Calculated properties

| Formula | Symmetry | System | Functional | Result |
|---|---|---|---|---|
| Ni₂Al₃ | P3̄m1 | vacancy-mediated migration of manganese, substitutional on the Al site, paired with V_Al | r²SCAN | Bader charge of Mn (in the lowest state) 0.49 e; magnetic moment of Mn (in the lowest state) 3.79 μB; relaxation volume (in the lowest state) -3.5 Å³; shortest Mn-Ni distance (in the lowest state) 2.47 Å; shortest Mn-Al distance (in the lowest state) 2.69 Å |
| NbB2 | P6/mmm | Mn migration by the vacancy mechanism, on Nb's site, paired with a vacancy of Nb | r²SCAN | Bader charge of Mn (in the lowest state) 1.06 e; magnetic moment of Mn (in the lowest state) 3.56 μB; relaxation volume (in the lowest state) -6.2 Å³; shortest Mn-B distance (in the lowest state) 2.42 Å; shortest Mn-Nb distance (in the lowest state) 3.10 Å |
| Nb₄N₃ | I4/mmm | vacancy-mediated migration of manganese, substitutional on the Nb site, paired with V_Nb | r²SCAN | Bader charge of Mn (in the lowest state) 0.95 e; magnetic moment of Mn (in the lowest state) 3.95 μB; relaxation volume (in the lowest state) -4.1 Å³; shortest Mn-N distance (in the lowest state) 2.20 Å |
| ZrSi2 | Cmcm | Mn on Zr's site | r²SCAN | Bader charge of Mn 0.72 e; magnetic moment of Mn 3.56 μB; relaxation volume -4.7 Å³; shortest Mn-Si distance 2.63 Å |